Simulation summary

| crystal | space group | case | functional | shortest V–As bond length, q = 0 [Å] | off-center displacement of V (charge state 0) [Å] | shortest V–As bond length, q = -1 [Å] | off-center displacement of V (charge state -1) [Å] |
|---|---|---|---|---|---|---|---|
| CuAu-ordered GaAlAs2 | P-4m2, tetragonal | vanadium incorporated on the Al sublattice, alloy with an ordered atomic arrangement | r²SCAN | 2.47 | 0.02 | 2.49 | 0.13 |